[rVV10] monoclinic C6H11F6N2P (space group P21/c) (remark: doubtful): hole mass (harmonic mean over directions) = 6.570 m_e